Simulation summary

Crystal; Symmetry; System; Functional; ΔE_sub [eV]
W2B; I4/mcm; Zn substituting for W, 1 in 16; PET-OMat-S (machine-learned potential); 1.43